When NbWVC3 [Amm2] is calculated with MS-B86bl, the mean density of states in a window of roughly ±0.2 eV centred on E$_{F}$ is 0.690 states/eV per atom.

When MgIr2Sn2 [P-3m1] (-1.5% biaxial strain in the (11-20) plane) is calculated with r2SCAN meta-GGA, the mean density of states in a window of roughly ±0.2 eV centred on E$_{F}$ is 0.381 states/eV per atom, the elastic strain energy is 6.815 meV/atom and the ⟨σ$_{∥}$⟩ (tension positive) is -3.982 GPa.

We ran HSE06 hybrid DFT on YSc$_{2}$GaC [P4/mmm, tetragonal] and found that its mean density of states in a window of roughly ±0.2 eV centred on E$_{F}$ is 0.092 states/eV per atom.

We ran DFT (PBEsol) on BaAg2Si2 [I4/mmm] (+2% biaxial strain in the (110) plane) and found that its mean density of states in a window of roughly ±0.2 eV centred on E$_{F}$ is 0.360 states/eV per atom, its elastic strain energy is 7.030 meV/atom and its ⟨σ$_{∥}$⟩ (tension positive) is 2.643 GPa.